Simulation summary

SevenNet-0 (machine-learned potential) gives LiBaBi (space group P-62m) a Voigt–Reuss–Hill shear modulus of 4.88 GPa, a polycrystalline Young's modulus (Hill) of 13.74 GPa, an elastic stiffness coefficient c11 of 24.99 GPa, an elastic stiffness coefficient c12 of 23.23 GPa, an elastic stiffness coefficient c13 of 21.91 GPa and an elastic stiffness coefficient c33 of 51.55 GPa.

MACE-MPA-0 (machine-learned potential) gives Y2AlGaO6 (space group R3) a bulk modulus B0 of 121 GPa.

DFT-LDA gives ordered Sn0.4Si0.6C (space group R3m) an atomic volume of 12.9 Å^3/atom.

PBE+U gives Sr2MnFeO5 (space group Fmmm) an atomic volume of 14.0 Å^3/atom.